DFT results

According to r2SCAN, Cl migration by the interstitial mechanism in Ti2CN (I41/amd) (at rest Cl takes a site of C and pushes that atom out, at the highest saddle for diffusion in three dimensions, Cl next to 2 N and 4 Ti and 2 C, host N displaced off the lattice sites) has a d_min(Cl-N) of 1.95 Å, a d_min(Cl-Ti) of 2.14 Å, a d_min(Cl-C) of 2.28 Å, an off-centre distance of chlorine from the closest ideal nitrogen site (vacated) of 1.24 Å and a Cl jump distance of 1.27 Å.